LaCuPdSb2 [P4/nmm], neutral Cu-on-Sb antisite (4-fold site), 40-atom cell by r²SCAN+D3(BJ) → near-Fermi-level density of states (DOS, window half-width ≈ 0.4 eV) 0.395 states/eV per atom
orthorhombic ZnSiN2 [No. 33], Zn-site Ru (Ru_Zn), 12.5% Ru doping by r2SCAN meta-GGA → total magnetic moment per cell 2 μB, maximum atom-resolved spin moment 1.239 μB